| Formula | Space group | Case | Functional | E_sol(Cu) [eV] | ΔH_sol(Cu) at saturation [eV] | V(cell with one Cu solute) − V(pristine cell) [Å³] | Heat of solution at saturation minus that from the element [eV] |
|---|---|---|---|---|---|---|---|
| Ti₂VC₃ | Immm, orthorhombic | dilute-limit Cu incorporation | DFT (r2SCAN) | 2.88 | 2.88 | 9.4 | 0.00 |
| W₃B₄ | P4̄m2, tetragonal | dilute-limit Cu incorporation | DFT (r2SCAN) | 0.62 | 0.62 | -2.6 | 0.00 |
| rock-salt tantalum monocarbide | - | dilute-limit Cu incorporation | DFT (r2SCAN) | 2.40 | 2.40 | -0.2 | 0.00 |
| MgHf₂ZrC₂N₂ | I4/mmm, tetragonal | dilute-limit Cu incorporation | DFT (r2SCAN) | 2.87 | 3.09 | 11.3 | 0.22 |